Formula	Symmetry	System	Theory	Calculated band gap E_g [eV]
Cs₂Pd₂PtSe₄ (cesium palladium platinum selenide)	#69	+1.5% biaxial strain in the (010) plane	PBE0	2.52
L12 Pd3Sn	Pm-3m	+2.4% biaxial strain in the (001) plane	HSE06	0.00
Si₂CGe	#25	-	GFN1-xTB (tight binding)	0.00
Al₃In₄P₄Sb₃	#160	-	HSEsol+SOC	0.00